Simulation summary

## Y6RuRh5 (space group Cmmm), point defect Ru_Y (q = 0) (next to 6 Rh and 2 Ru), 36-atom simulation cell, with respect to the elemental phases
SG4 results
remark: doubtful: it includes the strain energy of another functional's geometry
defect formation enthalpy ΔHf: 3.68 eV

## Cs3CdCl5 (space group I4/mcm), point defect V_Cs (q = 0) (8-fold site), cell size N_atoms = 36
r2SCAN meta-GGA results
M_tot per cell: 1 Bohr magnetons
maximum atom-resolved spin moment: 0.301 Bohr magnetons

## Hf4AgAu3Cu16 (space group P-43m)
r2SCAN meta-GGA results
formation energy from the elements: -0.25 eV atom⁻¹

## ordered Sr0.75Ca0.25Al2 (space group Cm), point defect Eu_Sr (next to 12 Al, 1 Ca and 3 Sr), sublattice concentration 1/9
r2SCAN meta-GGA results
N(E) within ~0.4 eV of EF: 0.577 states/eV per atom
near-EF spin polarization: 20.84 %
M_tot per cell: 7.203 Bohr magnetons
maximum atom-resolved spin moment: 6.512 Bohr magnetons

## SnPt3S2Se6 (space group Pm)
rVV10 results
mean atomic volume: 22.7 Å³/atom

## V6AlGe (space group Pm-3)
r2SCAN+rVV10 results
N(E) within ~0.4 eV of EF: 1.189 states/eV per atom
near-EF spin polarization: -16.26 %
maximum atom-resolved spin moment: 0.305 Bohr magnetons

## VCr2AlB4 (space group Pmmm), point defect N_i (q = 0), cell size N_atoms = 32
optPBE-vdW results
N(E) within ~0.4 eV of EF: 0.365 states/eV per atom

## LaAu4Ag2 (space group I4/mmm)
DFT (PBEsol) results
N(E) within ~0.4 eV of EF: 0.485 states/eV per atom
Voigt–Reuss–Hill shear modulus: 28.35 GPa
Young's modulus (Voigt–Reuss–Hill average): 78.79 GPa
second-order elastic constant C11: 153.1 GPa
second-order elastic constant C12: 110.1 GPa
second-order elastic constant C13: 87.33 GPa